Calculated properties

Formula & Symmetry & Case & Functional & Remark & Equilibrium activation energy for diffusion by the Pd vacancy mechanism, relative to its most stable site (Pd-rich limit) [eV] & Q (V_Pd mechanism, equilibrium, Si-rich, from the most stable site) [eV] \\
\hline
palladium silicide (Pd$_{2}$Si) & P$\bar{6}$2m & Sb solute, rich limits from the elemental reference phases or the onset of spontaneous vacancy formation, neglecting secondary compound phases & RPBE on r²SCAN geometries & the same calculation in r2SCAN missed its lab check; this route is in doubt & 5.17 & 1.23 \\